Computed values

Mn3Ge [P63/mmc], at 16 GPa by PET-OMat-S (machine-learned potential) => volume 11.0 Å³ per atom